## orthorhombic ordered NbPd$_2$In$_{0.5}$Ga$_{0.5}$ in #47, lithium at the palladium position, 1-in-16 replacement
PBEsol results
electronic DOS in a window of about ±0.4 eV centered on the Fermi energy: 0.634 states/eV per atom

## ZrTi7N8 in Cmmm
r2SCAN results
electronic DOS in a window of about ±0.4 eV centered on the Fermi energy: 0.410 states/eV per atom

## tetragonal Al$_2$FeRh$_3$ in #123, nickel at the iron position, 1-in-4 replacement
LDA results
electronic DOS in a window of about ±0.4 eV centered on the Fermi energy: 0.584 states/eV per atom
spin polarisation of the electronic states near the Fermi level: -42.71 %
total spin magnetic moment of the cell: 13.46 Bohr magnetons
maximum local spin moment: 3.071 Bohr magnetons

## rhombohedral Fe$_2$O$_3$ in #167
r2SCAN+rVV10 results
electronic DOS in a window of about ±0.4 eV centered on the Fermi energy: 0.176 states/eV per atom
spin polarisation of the electronic states near the Fermi level: -22.51 %
maximum local spin moment: 4.071 Bohr magnetons
experiment: ordered moment = 5 μB (α, corundum, for Fe, approximate, neutron diffraction)